Calculated properties

Compound; Case; Method; Remark; ¹⁷O quadrupolar coupling constant C_Q [MHz]
amorphous multicomponent oxide with In, Ga and Zn cations in a mole ratio of 1:4:1; O atom (bonded to 3 Ga at 1.86 to 1.87 Å), defect-free, quenched sample 5; r²SCAN with semicore states; "such values missed their lab check; a learned potential made the glass"; 6.03
a-In-Ga-O (cation ratio In:Ga = 1:5); O atom (bonded to 1 In and 2 Ga at 1.88 to 2.17 Å), defect-free, quenched sample 8; r²SCAN with semicore states; "such values missed their lab check; a learned potential made the glass; the sign means little, as η is near 1"; -3.01